PuLiRbBr5 (C2/c) by r²SCAN+rVV10 shifted to the HSE06 gap -> principal refractive index at 589 nm (axis nearly normal to the ab plane) 1.71, principal refractive index at 589 nm (7° from a) 1.71, b-axis refractive index at 589 nm 1.72
PdCdF4 (I4/mcm) by r²SCAN shifted to the HSE06 gap -> ordinary refractive index at 589 nm 1.70, refractive index for 589 nm light polarised parallel to the c-axis 1.78
ScBaHO2 (P3221) by r²SCAN shifted to the HSE06 gap -> ordinary refractive index at 589 nm 2.05, refractive index for 589 nm light polarised parallel to the c-axis 2.09
C6H14N4 (C2/c) by r²SCAN+rVV10 shifted to the HSE06 gap -> principal refractive index at 589 nm (17° from a) 1.59, b-axis refractive index at 589 nm 1.63, refractive index at 18° from [001] at a wavelength of 589 nm 1.97
C20H25NO5 (P1) by r²SCAN+rVV10 shifted to the HSE06 gap -> principal refractive index at 589 nm (25° from a) 1.60, refractive index at 45° from [001] at a wavelength of 589 nm 1.75, refractive index at 589 nm in a direction 32° from the b axis 1.77
C9H14EuN3O10S3 (P-1) by r²SCAN+rVV10 shifted to the HSE06 gap -> refractive index at 589 nm in a direction 41° from the b axis 1.76, refractive index at 36° from [001] at a wavelength of 589 nm 1.98, principal refractive index at 589 nm (35° from a) 2.29
IrLi6KO6 (R-3m) by r²SCAN shifted to the HSE06 gap -> ordinary refractive index at 589 nm 2.34, refractive index for 589 nm light polarised parallel to the c-axis 2.14
MnS2 (P63mc) by r²SCAN+rVV10 shifted to the HSE06 gap -> ordinary refractive index at 589 nm 4.28, refractive index for 589 nm light polarised parallel to the c-axis 3.73; vs lab value: MnS2 (hauerite, Pa-3): refractive index = 2.69 (single crystal, at 671 nm, lithium light), refractive index = 2.69 (at 671 nm)
Mo2Y5LiO12 (Cm) by r²SCAN+U shifted to the HSE06 gap -> refractive index at 5° from [001] at a wavelength of 589 nm 2.11, refractive index at 589 nm in a direction 45° from the b axis 2.26, refractive index at 589 nm for light polarized in a second direction, also 45° from b 2.29
C5H5O4Cl (P-1) by r²SCAN+rVV10 shifted to the HSE06 gap -> refractive index at 589 nm in a direction 23° from the b axis 1.56, refractive index at 35° from [001] at a wavelength of 589 nm 1.70, principal refractive index at 589 nm (36° from a) 1.85
AuAg2TlF8 (P-1) by r²SCAN shifted to the HSE06 gap -> principal refractive index at 589 nm (47° from a) 1.77, refractive index at 589 nm in a direction 30° from the b axis 2.15, principal refractive index at 589 nm (44° from a) 2.20
In2Cu2O5 (Pna21) by r²SCAN shifted to the HSE06 gap -> real part of the refractive index for E ∥ a at 589 nm 2.30, b-axis refractive index at 589 nm 2.13, refractive index for 589 nm light polarised parallel to the c-axis 2.29
UYS4 (C2/m) by r²SCAN+rVV10 shifted to the HSE06 gap -> principal refractive index at 589 nm (4° from a) 2.40, b-axis refractive index at 589 nm 2.73, principal refractive index at 589 nm (axis nearly normal to the ab plane) 2.78
SnNa2SiS4 (Pmn21) by r²SCAN+rVV10 shifted to the HSE06 gap -> real part of the refractive index for E ∥ a at 589 nm 2.85, b-axis refractive index at 589 nm 2.30, refractive index for 589 nm light polarised parallel to the c-axis 2.42
CaMnOSe (Pnma) by r²SCAN shifted to the HSE06 gap -> real part of the refractive index for E ∥ a at 589 nm 2.28, b-axis refractive index at 589 nm 2.43, refractive index for 589 nm light polarised parallel to the c-axis 2.30
RbNaZrS3 (C2/c) by r²SCAN+rVV10 shifted to the HSE06 gap -> refractive index nearly perpendicular to (100) at a wavelength of 589 nm 2.16, b-axis refractive index at 589 nm 2.33, refractive index at 9° from [001] at a wavelength of 589 nm 2.37
NpNaTe2O8 (P-1) by r²SCAN shifted to the HSE06 gap -> refractive index at 589 nm in a direction 26° from the b axis 2.05, refractive index at 37° from [001] at a wavelength of 589 nm 2.13, principal refractive index at 589 nm (46° from a) 2.58
TaCa3As3O (Pnma) by r²SCAN shifted to the HSE06 gap -> real part of the refractive index for E ∥ a at 589 nm 2.89, b-axis refractive index at 589 nm 3.67, refractive index for 589 nm light polarised parallel to the c-axis 3.79
P2Se7 (P-1) by r²SCAN+rVV10 shifted to the HSE06 gap -> refractive index at 24° from [001] at a wavelength of 589 nm 2.97, principal refractive index at 589 nm (28° from a) 3.54, refractive index at 589 nm in a direction 8° from the b axis 4.49
BaLiSb (P63/mmc) by r²SCAN+rVV10 shifted to the HSE06 gap -> ordinary refractive index at 589 nm 4.04, refractive index for 589 nm light polarised parallel to the c-axis 3.73
Cu2SiS3 (Cmc21) by r²SCAN shifted to the HSE06 gap -> real part of the refractive index for E ∥ a at 589 nm 2.86, b-axis refractive index at 589 nm 2.79, refractive index for 589 nm light polarised parallel to the c-axis 2.96
BiInPt2Hf2 (I-42d) by r²SCAN shifted to the HSE06 gap -> ordinary refractive index at 589 nm 5.37, refractive index for 589 nm light polarised parallel to the c-axis 5.64
Cs2BaPb2S4 (C2/m) by r²SCAN+rVV10 shifted to the HSE06 gap -> refractive index at 43° from [001] at a wavelength of 589 nm 2.48, principal refractive index at 589 nm (15° from a) 2.64, b-axis refractive index at 589 nm 2.74
C4H14Cl4N2Sn (P21/c) by r²SCAN+rVV10 shifted to the HSE06 gap -> principal refractive index at 589 nm (49° from a) 1.70, b-axis refractive index at 589 nm 1.70, refractive index at 28° from [001] at a wavelength of 589 nm 1.72
PaKN2 (R-3m) by r²SCAN shifted to the HSE06 gap+SOC -> ordinary refractive index at 589 nm 2.61, refractive index for 589 nm light polarised parallel to the c-axis 2.17
CuSeO4 (Pnma) by r²SCAN shifted to the HSE06 gap -> real part of the refractive index for E ∥ a at 589 nm 1.89, b-axis refractive index at 589 nm 1.93, refractive index for 589 nm light polarised parallel to the c-axis 1.91
V3PdO9 (C2/c) by r²SCAN shifted to the HSE06 gap -> refractive index nearly perpendicular to (100) at a wavelength of 589 nm 2.61, b-axis refractive index at 589 nm 2.80, refractive index at 9° from [001] at a wavelength of 589 nm 3.27
NpY2Cs3S6 (C2/m) by r²SCAN+rVV10 shifted to the HSE06 gap -> refractive index n for 589 nm light polarised normal to (001) 2.23, principal refractive index at 589 nm (18° from a) 2.54, refractive index at 589 nm in a direction 18° from the b axis 2.55
Cs2HfS3 (Cmcm) by r²SCAN+rVV10 shifted to the HSE06 gap -> real part of the refractive index for E ∥ a at 589 nm 2.11, b-axis refractive index at 589 nm 2.14, refractive index for 589 nm light polarised parallel to the c-axis 2.30
CuCs5P2 (P63/mmc) by r²SCAN+rVV10 shifted to the HSE06 gap -> ordinary refractive index at 589 nm 2.72, refractive index for 589 nm light polarised parallel to the c-axis 3.13
BaP2TeO8 (C2/m) by r²SCAN shifted to the HSE06 gap -> refractive index nearly perpendicular to (100) at a wavelength of 589 nm 1.84, b-axis refractive index at 589 nm 1.90, refractive index at 10° from [001] at a wavelength of 589 nm 1.94
InLiCs2P2 (Ibam) by r²SCAN+rVV10 shifted to the HSE06 gap -> real part of the refractive index for E ∥ a at 589 nm 2.93, b-axis refractive index at 589 nm 2.78, refractive index for 589 nm light polarised parallel to the c-axis 3.08